DFT results

PET-OMAD-S (machine-learned potential) gives CuAu-ordered InGaSb2 (space group P-4m2) (remark: without LO-TO splitting) an ω_max(Γ) of 199 cm⁻¹.
GLLB-SC gives lead metasilicate (space group Pm-3m) ((111) biaxial strain, ε = +0.8%) a reciprocal of the direction-averaged inverse hole effective mass of 0.623 m0.
DFT (LDA) predicts that a nanosheet of SnMoSe4 (εyy = +2.4%, other strain components zero, y in-plane and ⊥ shortest lattice vector) has a vacuum work function of 5.44 eV.
LDA (VWN) predicts that barium oxide (space group P4/nmm) has a calculated bandgap energy of 3.29 eV. Experimentally, BaO (Fm-3m) has a band gap of 3.9 eV.